Computed values

We ran LDA on ScBiAl2O6 (No. 121) (in the ScLuAl2O6 lattice) and found that its theoretical energy band gap is 2.76 eV.